First-principles data

vdW-DF3-opt2 predicts that α-yttrium dicarbide has a mean density of states in a window of roughly ±0.4 eV centred on EF of 0.267 states/eV per atom.
r2SCAN+SOC predicts that Sc on the Ti site in cubic intermetallic TiTaCr4 (space group #216) (on 1 of 4 sublattice sites) has a mean density of states in a window of roughly ±0.4 eV centred on EF of 0.611 states/eV per atom.
HISS gives a neutral Rh vacancy (site 1 of 2) in BaRh3Ge2 (space group Imma) (36-atom cell) a mean density of states in a window of roughly ±0.4 eV centred on EF of 0.275 states/eV per atom.
SOGGA gives a neutral Ga vacancy in TaRh2Ga (space group P4/mmm) (32-atom cell) a mean density of states in a window of roughly ±0.4 eV centred on EF of 0.575 states/eV per atom.
GAM gives a neutral S self-interstitial in rhombohedral magnesium scandium sulfide MgScS2 (space group #166) (calculated in a cell of 28 atoms) a mean density of states in a window of roughly ±0.4 eV centred on EF of 0.359 states/eV per atom.
r2SCAN predicts that a neutral Ir vacancy (site 2 of 2) in tetragonal intermetallic TaWIr6 (space group #123) (calculated in a cell of 32 atoms) has a mean density of states in a window of roughly ±0.4 eV centred on EF of 0.423 states/eV per atom.
N12 predicts that a neutral Rh vacancy (site 1 of 4) in tetragonal intermetallic Nb2Rh9Zn (space group #123) (calculated in a cell of 48 atoms) has a mean density of states in a window of roughly ±0.4 eV centred on EF of 0.925 states/eV per atom.
HSEsol predicts that La on the Ba site in tetragonal intermetallic BaAg2Sn2 (space group #139) (on 1 of 5 sublattice sites) has a mean density of states in a window of roughly ±0.4 eV centred on EF of 0.312 states/eV per atom.
HSE03 predicts that a neutral N vacancy in In3NAsSb (space group Cm) (36-atom cell) has a mean density of states in a window of roughly ±0.4 eV centred on EF of 0.148 states/eV per atom.
HSE06+D3(BJ) gives Y on the Zr site in 1T-zirconium ditelluride (space group #164) (on 1 of 9 sublattice sites) a mean density of states in a window of roughly ±0.4 eV centred on EF of 0.158 states/eV per atom.
OFR2 gives a neutral Mo vacancy (site 4 of 4) in orthorhombic intermetallic TiNbMo6 (space group #38) (calculated in a cell of 32 atoms) a mean density of states in a window of roughly ±0.4 eV centred on EF of 0.742 states/eV per atom.
r2SCAN+SOC predicts that Er on the Ir site in rutile-type iridium dioxide (on 1 of 8 sublattice sites) has a mean density of states in a window of roughly ±0.4 eV centred on EF of 0.473 states/eV per atom, a net spin magnetic moment per cell of 2.979 μ_B, a maximum local spin moment of 2.856 μ_B and a largest orbital moment magnitude on any atom of 0.963 μ_B.